r2SCAN predicts that ZrNb$_{2}$Si$_{2}$ (P4/mbm) has an electronic density of states at the Fermi level N(E$_{F}$) of 0.26 per eV per atom.
r2SCAN predicts that LaAgZn2 (Pnma) has an electron occupation of the 3d subshell per zinc atom of 9.9 and a band center ε_3d − E$_{F}$ of occupied Zn states of -7.32 eV.
r2SCAN predicts that TiCuSiP (P4/nmm) has an electric field gradient V$_{zz}$ at Ti of 0.20 ×10²¹ V/m², a η$_{Q}$(Ti) of 0.00, a magnitude of the Ti quadrupole coupling constant of 1.20 MHz, a highest ν$_{NQR}$(Ti) of 0.257 MHz, an electric field gradient V$_{zz}$ at Cu of 2.20 ×10²¹ V/m² and a η$_{Q}$(Cu) of 0.00.
r2SCAN+rVV10 gives Sr$_{3}$Sb$_{4}$ (Fdd2) a band gap pressure coefficient of -56.4 meV/GPa, a calculated dE_g/d ln V of 1.93 eV, a calculated V(∂E$_{g}$^dir/∂V) of 2.25 eV and a K of 34.3 GPa.
r2SCAN+rVV10 predicts that Na3InPu3Se8 (R-3m) has a 5s-projected local density of states at the Fermi level per eV per indium atom of 0.006, a 5p-projected local density of states at the Fermi level per eV per indium atom of 0.001, a 6d-projected local density of states at the Fermi level per eV per plutonium atom of 0.040, a 5f-projected local density of states at the Fermi level per eV per plutonium atom of 2.71 and a 4p-projected local density of states at the Fermi level per eV per selenium atom of 0.034.
r2SCAN gives Na$_{3}$Pb$_{2}$NpS$_{6}$ (C2/m) a largest local spin moment inside an integration sphere of 2.42 μB.
r2SCAN gives Zr$_{2}$Ni$_{2}$Ga (P4/mbm) a single-crystal elastic constant C11 of 213 GPa, a single-crystal elastic constant C12 of 112 GPa, a single-crystal elastic constant C13 of 116 GPa, a single-crystal elastic constant C33 of 212 GPa, a single-crystal elastic constant C44 of 64.7 GPa and a single-crystal elastic constant C66 of 69.1 GPa.
r2SCAN predicts that ordered FeSb$_{0.5}$As$_{1.5}$ (Pm) has a calculated energy gap including spin-orbit interaction of 0.00 eV.
r2SCAN gives Cu$_{2}$Ag$_{5}$Zn$_{4}$ (C2/m) a mean atomic volume of 15.0 Å3/atom.
r2SCAN+rVV10 gives LaYAsSe (R3m) a σ$_{abs}$/V for a small spherical nanoparticle in water at λ = 400–700 nm of 8.5 μm²/μm³ and a σ$_{abs}$/V for a small spherical nanoparticle in water at λ = 700–1350 nm of 24 μm²/μm³.
r2SCAN gives La$_{2}$PdCuGe$_{2}$ (P-6m2) a plasma frequency of 2.93 eV, a Fermi-surface rms average of v$_{F}$ of 4.54 ×10⁵ m/s, a bulk resistivity × electron mean free path of 27.9 ×10⁻¹⁶ Ω m², a lowest plasma frequency ω$_{p}$ of 0.82 eV, a highest plasma frequency ω$_{p}$ in any direction of 3.54 eV and a product of resistivity and electron mean free path along the most favourable axis of 19.2 ×10⁻¹⁶ Ω m².
r2SCAN predicts that Mg$_{4}$Ag$_{3}$In (P4/mmm) has an absorptive part of the interband relative permittivity at 3 eV of 4.5 and an absorptive part of the interband relative permittivity at 5 eV of 1.8.
r2SCAN predicts that Ti6VRh5 (Cmmm) has a mean net atomic charge of Ti from Bader analysis of 1.33 e, a mean net atomic charge of V from Bader analysis of -0.10 e and a mean net atomic charge of Rh from Bader analysis of -1.58 e.
r2SCAN predicts that La$_{2}$MgPd$_{5}$ (I4mm) has a d$_{NN}$(Mg–Pd) of 2.62 Å and a d$_{NN}$(La–Pd) of 2.97 Å.
r2SCAN gives Co$_{5}$PdSe$_{8}$ (F-43m) a plasma frequency of 1.67 eV, a Fermi-surface rms average of v$_{F}$ of 2.09 ×10⁵ m/s, a bulk resistivity × electron mean free path of 42.6 ×10⁻¹⁶ Ω m² and a degree of spin polarization of the current of 48 %.
r2SCAN+rVV10 predicts that Hg5Re2O10 (P21/c) has a single-crystal elastic constant C11 of 59.9 GPa, a single-crystal elastic constant C12 of 43.8 GPa, a single-crystal elastic constant C13 of 35.0 GPa, a single-crystal elastic constant C22 of 101 GPa, a single-crystal elastic constant C23 of 35.2 GPa and a single-crystal elastic constant C33 of 41.8 GPa.
HSE06 gives Gd2O2BrCl (P4mm) a calculated lowest direct bandgap of 5.96 eV.
r2SCAN gives Sr$_{2}$CaSbO$_{6}$ (P2$_{1}$/c) a calculated energy gap of 0.00 eV.
r2SCAN gives Ag$_{2}$CdGaF$_{8}$ (P2/m) a total magnetic moment per atom of 0.08 μB per atom.
r2SCAN gives FePS (Pmn2$_{1}$) a mean net atomic charge of Fe from Bader analysis of 0.63 e, a mean net atomic charge of P from Bader analysis of 0.01 e and a mean net atomic charge of S from Bader analysis of -0.64 e.
r2SCAN predicts that ZrTi$_{2}$Ni$_{3}$PdAs$_{4}$ (Pm) has an electric field gradient V$_{zz}$ at Zr of -4.13 ×10²¹ V/m², a η$_{Q}$(Zr) of 0.12, a magnitude of the Zr quadrupole coupling constant of 17.6 MHz and a highest ν$_{NQR}$(Zr) of 5.26 MHz.
r2SCAN gives Li5URh6 (Cmmm) an unscreened Drude ħω_p of 4.84 eV, a smallest eigenvalue of the unscreened plasma frequency tensor of 4.77 eV, a lowest bulk plasmon energy of 10.50 eV, a quasi-static Q$_{LSPR}$ (−ε$_{1}$/ε$_{2}$) at 633 nm of 0.13, an opaque-surface solar absorptance α$_{sol}$ of 37 % and a daylight transmission at 10 nm thickness of 20 %.
r2SCAN+rVV10 predicts that copper selenite (CuSeO$_{3}$) (C2/m) has a CB effective mass m$_{n}$* within the layers of 4.3 m0, a density-of-states mass of conduction electrons of 7.2 m0, a conduction band effective density of states N$_{c}$ at 300 K of 4.8e+20 cm^-3, an E(next same-spin CB) − E(lowest CB) of 2.30 eV, a valence-band hole effective mass of 2.6 m0 and an in-plane hole mass of 2.0 m0.
r2SCAN gives La5MgIn3 (P63/mcm) a plasma frequency of 1.57 eV, a Fermi-surface rms average of v$_{F}$ of 2.06 ×10⁵ m/s, a bulk resistivity × electron mean free path of 44.1 ×10⁻¹⁶ Ω m², a lowest plasma frequency ω$_{p}$ of 1.43 eV, a highest plasma frequency ω$_{p}$ in any direction of 1.83 eV and a product of resistivity and electron mean free path along the most favourable axis of 33.4 ×10⁻¹⁶ Ω m².
r2SCAN+U gives CaLa3Mn4O10 (Pc) a density-of-states mass of conduction electrons of 6.2 m0, a conduction band effective density of states N$_{c}$ at 300 K of 3.9e+20 cm^-3, an E(next same-spin CB) − E(lowest CB) of 1.42 eV, a valence-band hole effective mass of 0.93 m0, a m*$_{DOS}$,h of 2.2 m0 and a N$_{v}$ at 300 K of 8.4e+19 cm^-3.
r2SCAN+U gives MgNiO$_{3}$ (Pnma) a shear elastic modulus of 116 GPa, a modulus of elasticity of 293 GPa, a Poisson's ratio of 0.26, a ρ$_{calc}$ of 4.96 g/cm3, a K of 203 GPa and a universal anisotropy index A^U of 0.26.
r2SCAN predicts that Fe$_{3}$GaGe$_{2}$ (P6/mmm) has an electron occupation of the 4s subshell per germanium atom of 1.4, a band center ε_4s − E$_{F}$ of occupied Ge states of -9.28 eV, an electron occupation of the 4p subshell per germanium atom of 2.9 and a band center ε_4p − E$_{F}$ of occupied Ge states of -4.02 eV.
r2SCAN gives Mg$_{2}$NiIr$_{3}$Si$_{4}$ (P-4m2) a hyperbolic bandwidth of 0.00 eV and a mean ε2 over 800–2500 nm (interband only, no Drude term) of 45.
r2SCAN+U shifted to the HSE06 gap gives Ag2CuMnO4 (P2/m) a refractive index in the long-wavelength limit of 2.66, an optical permittivity ε$_{opt}$ of 7.08, a 589 nm refractive index of 3.02, a birefringence in the long-wavelength limit of 0.165, a double refraction for 589 nm light of 0.313 and a lowest photon energy with direct absorption coefficient α$_{dir}$ ≥ 1 μm⁻¹ of 2.21 eV.
r2SCAN shifted to the HSE06 gap predicts that Ba$_{3}$Mo$_{2}$O$_{6}$N$_{2}$ (R-3m) has a refractive index in the long-wavelength limit of 2.07, an optical permittivity ε$_{opt}$ of 4.28, a 589 nm refractive index of 2.12, a birefringence in the long-wavelength limit of 0.235, a double refraction for 589 nm light of 0.269 and an Abbe number of 26.
r2SCAN+rVV10 gives Cs$_{2}$AcScTe$_{4}$ (P2/m) a mean net atomic charge of Cs from Bader analysis of 0.76 e, a mean net atomic charge of Sc from Bader analysis of 1.74 e, a mean net atomic charge of Ac from Bader analysis of 1.89 e and a mean net atomic charge of Te from Bader analysis of -1.29 e.
r2SCAN predicts that MnRh2Ir8 (C2/m) has an average Bader volume per Mn atom of 9.0 Å^3, an average Bader volume per Rh atom of 12.9 Å^3 and an average Bader volume per Ir atom of 14.9 Å^3.